Simulation summary

Zr2PdGe2 (C2/m); r2SCAN meta-GGA; volume-specific absorption cross-section σ_abs/V of a small sphere in H₂O (400–700 nm): 14 μm²/μm³; volume-specific absorption cross-section σ_abs/V of a small sphere in H₂O (700–1350 nm): 5.0 μm²/μm³
intermetallic Sr₄InGa₃ (Pmm2); r2SCAN meta-GGA; volume-specific absorption cross-section σ_abs/V of a small sphere in H₂O (400–700 nm): 24 μm²/μm³; volume-specific absorption cross-section σ_abs/V of a small sphere in H₂O (700–1350 nm): 8.3 μm²/μm³